Calculated properties

Task: estimate the DFT-PBE result for Mg2ZnO3 (space group P-3m1) (under uniaxial strain of +2% in the [0001] direction).
Answer: wavenumber of the lowest-lying optical phonon at the Brillouin zone centre (negative if imaginary) 121.5 cm-1, mean high-frequency relative permittivity 3.770, mean long-wavelength refractive index 1.942 and optical birefringence (extraordinary minus ordinary) -0.005

Q: What does DFT-PBE give for TiO2 (space group Fd-3m)?
A: The wavenumber of the lowest-lying optical phonon at the Brillouin zone centre (negative if imaginary) is 30.09 cm-1, the mean high-frequency relative permittivity is 3.224, the mean long-wavelength refractive index is 1.796 and the optical birefringence (extraordinary minus ordinary) is 0.000.
As measured, TiO2 (anatase, I41/amd) has a refractive index of 2.52 (powder, pigment). As measured, TiO2 (rutile, P42/mnm) has an electronic permittivity of 7.37 (weighted mean over directions) and a size of the birefringence of 0.287 (mean value).

Task: estimate the PET-OMAD-S (machine-learned potential) result for NbMo2 (space group P-3m1) (+3.6% biaxial strain parallel to (0001)).
Answer: wavenumber of the lowest-lying optical phonon at the Brillouin zone centre (negative if imaginary) 168.7 cm-1

Q: What does DFT-PBE give for α-Ti (space group P63/mmc)?
A: The wavenumber of the lowest-lying optical phonon at the Brillouin zone centre (negative if imaginary) is 130.9 cm-1.

Task: estimate the PET-OMat-S+D3(BJ) (machine-learned potential) result for W2Mo2SeS7 (space group Cm).
Answer: wavenumber of the lowest-lying optical phonon at the Brillouin zone centre (negative if imaginary) 25.70 cm-1

Task: estimate the PET-OMAD-S (machine-learned potential) result for gamma-Ba4Ta2O9 (space group P63/m).
Answer: wavenumber of the lowest-lying optical phonon at the Brillouin zone centre (negative if imaginary) 34.52 cm-1

Q: What does DFT-PBE give for KNaZn2F6 (space group Fm-3m) (12 GPa)?
A: The wavenumber of the lowest-lying optical phonon at the Brillouin zone centre (negative if imaginary) is -140.0 cm-1.

Q: What does SevenNet-l3i5 (machine-learned potential) give for RuAl5Cu (space group P-6m2)?
A: The wavenumber of the lowest-lying optical phonon at the Brillouin zone centre (negative if imaginary) is 24.91 cm-1.

Q: What does DFT-PBEsol give for ScAuZn (space group Cmcm)?
A: The wavenumber of the lowest-lying optical phonon at the Brillouin zone centre (negative if imaginary) is 64.04 cm-1.

Task: estimate the PET-OMat-S (machine-learned potential) result for HfWN2 (space group P-6).
Answer: wavenumber of the lowest-lying optical phonon at the Brillouin zone centre (negative if imaginary) 137.5 cm-1

Task: estimate the DFT-PBEsol result for a two-dimensional (2D) nanosheet of ordered GaSe0.5S0.5 (both in-plane lattice constants changed by +3%).
Answer: wavenumber of the lowest-lying optical phonon at the Brillouin zone centre (negative if imaginary) 60.28 cm-1

Q: What does MACE-MPA-0+D3(BJ) (machine-learned potential) give for HfZrTi2S8 (space group Pmm2)?
A: The wavenumber of the lowest-lying optical phonon at the Brillouin zone centre (negative if imaginary) is -68.90 cm-1.

Task: estimate the DFT-PBEsol result for InHgO (space group P4/mmm).
Answer: wavenumber of the lowest-lying optical phonon at the Brillouin zone centre (negative if imaginary) -118.0 cm-1

Task: estimate the PET-MAD-S 1.6 (machine-learned potential) result for CuPt-ordered In0.5Ga0.5Sb (-1.6% biaxial strain parallel to (0001)).
Answer: wavenumber of the lowest-lying optical phonon at the Brillouin zone centre (negative if imaginary) 39.54 cm-1

Task: estimate the DFT (LDA) result for Ge2Si (space group Fm-3m).
Answer: wavenumber of the lowest-lying optical phonon at the Brillouin zone centre (negative if imaginary) 138.7 cm-1

Task: estimate the PET-OMAD-S (machine-learned potential) result for MgSnP2C2 (space group Pmm2) (remark: doubtful: it relaxed to a cell whose proportions differ from the given one's by over 8%).
Answer: wavenumber of the lowest-lying optical phonon at the Brillouin zone centre (negative if imaginary) -53.70 cm-1

Q: What does MACE-MPA-0 (machine-learned potential) give for Sn3Si2Ge5 (space group R3m)?
A: The wavenumber of the lowest-lying optical phonon at the Brillouin zone centre (negative if imaginary) is 34.77 cm-1.

Q: What does PET-OMat-S+D3(BJ) (machine-learned potential) give for AsSb3Se2Te4 (space group R3m)?
A: The wavenumber of the lowest-lying optical phonon at the Brillouin zone centre (negative if imaginary) is 21.76 cm-1.

Task: estimate the DFT-PBE result for Pd2Au (space group Immm) (under +4.5% shear between [100] and [010]).
Answer: wavenumber of the lowest-lying optical phonon at the Brillouin zone centre (negative if imaginary) 92.77 cm-1

Q: What does DFT-PBEsol give for a two-dimensional (2D) nanosheet of ZrAsBr?
A: The wavenumber of the lowest-lying optical phonon at the Brillouin zone centre (negative if imaginary) is 90.48 cm-1.

Task: estimate the DFT (LDA) result for wurtzite CdS (space group P63mc).
Answer: wavenumber of the lowest-lying optical phonon at the Brillouin zone centre (negative if imaginary) 41.55 cm-1

Task: estimate the DFT-PBE result for a two-dimensional (2D) nanosheet of PbI2.
Answer: wavenumber of the lowest-lying optical phonon at the Brillouin zone centre (negative if imaginary) 56.04 cm-1

Task: estimate the DFT-PBEsol result for CuInSSe (space group Pmm2) (-0.75% uniaxial strain along [100]).
Answer: wavenumber of the lowest-lying optical phonon at the Brillouin zone centre (negative if imaginary) 53.12 cm-1

Q: What does PET-OMat-S (machine-learned potential) give for full-Heusler MnRh2Ti?
A: The wavenumber of the lowest-lying optical phonon at the Brillouin zone centre (negative if imaginary) is 154.3 cm-1.

Q: What does SevenNet-0+D3(BJ) (machine-learned potential) give for YSc2AlN4 (space group I-4m2)?
A: The wavenumber of the lowest-lying optical phonon at the Brillouin zone centre (negative if imaginary) is -190.0 cm-1.

Task: estimate the BLYP result for ordered Al0.5Ga0.5N (space group P3m1).
Answer: wavenumber of the lowest-lying optical phonon at the Brillouin zone centre (negative if imaginary) 186.7 cm-1

Q: What does DFT-PBEsol give for ordered Mg0.5Zn0.5O (space group P-3m1)?
A: The wavenumber of the lowest-lying optical phonon at the Brillouin zone centre (negative if imaginary) is 80.52 cm-1.

Task: estimate the SevenNet-l3i5 (machine-learned potential) result for Sr2ZrTiO6 (space group Pmna).
Answer: wavenumber of the lowest-lying optical phonon at the Brillouin zone centre (negative if imaginary) -229.2 cm-1

Q: What does PET-MAD-S 1.6 (machine-learned potential) give for ordered Si0.5Ge0.5 (space group Pmma) (+1.2% biaxial strain parallel to (100))?
A: The wavenumber of the lowest-lying optical phonon at the Brillouin zone centre (negative if imaginary) is 113.2 cm-1.

Task: estimate the PBE+D3(BJ) result for AlS (space group P63mc) (lattice parameters set to GaS values).
Answer: wavenumber of the lowest-lying optical phonon at the Brillouin zone centre (negative if imaginary) 22.17 cm-1, mean high-frequency relative permittivity 6.014, mean long-wavelength refractive index 2.452 and optical birefringence (extraordinary minus ordinary) -0.291

Q: What does MACE-MPA-0 (machine-learned potential) give for LuYIn2O6 (space group Imm2)?
A: The wavenumber of the lowest-lying optical phonon at the Brillouin zone centre (negative if imaginary) is -102.2 cm-1.

Q: What does MACE-MPA-0 (machine-learned potential) give for O3-type NaCrS2 (under biaxial strain of -3% in the (0001) plane, other dimensions fixed)?
A: The wavenumber of the lowest-lying optical phonon at the Brillouin zone centre (negative if imaginary) is 153.8 cm-1.